Calculated properties

Calculations on Y_Hf-F_O in monoclinic HfO2 (P21/c) (charge +1, spin 1/2, on the O site with 3 Hf at a mean 2.08 Å, about C1 symmetry, nucleus: Y with 6 O at 2.15 to 2.40 Å and 1 F at 2.23 Å, part of the defect, 2.4 Å from the atom with the most spin) with hybrid DFT (HSE06) (remark: the isotropic part lacks core polarization) yield a ⁸⁹Y principal hyperfine coupling constant (smallest in magnitude) of -1.08 MHz, an intermediate-magnitude principal value of the ⁸⁹Y hyperfine tensor of 2.07 MHz and a largest-magnitude principal value of the ⁸⁹Y hyperfine tensor of 2.16 MHz.
With hybrid DFT (HSE06), we obtain for N on C's site next to O on C's site in 4H-SiC (P63mc) (on the hexagonal site of C and the hexagonal site of C, net spin 0 μB at charge +3 and 1 μB at charge +2) (remark: the pair isn't bound at some charges; such energies were too low in their lab check) a vertical emission energy for radiative capture of an electron by the defect in charge state +3 of 1.02 eV, an E_opt (vertical), electron photoionization to the conduction band from charge +2 of 2.63 eV, a vertical transition energy for radiative hole capture, initial charge state +2 of 0.51 eV and an optical ionization energy (vertical) for hole detrapping from charge +3 of 2.12 eV.